First-principles data

Compound  Space group  System  Functional  Remark  Ionization potential (IP) [eV]
W2S3Te  C2/m  sheet, 2 layers  BEEF-vdW  -  4.5
InAl4As3Sb2  C2  (100) surface, 9.4 Å film  DFT-r2SCAN  doubtful: this method may have relaxed the cell to another structure than the given one  5.0
AgAlSe2  #166  (11-20)-oriented surface, 3.7-Å-thick slab  SCAN  -  6.2
CsLiCd3O4  #8  (010)-oriented surface, 5.6-Å-thick slab  DFT-PBEsol  -  4.6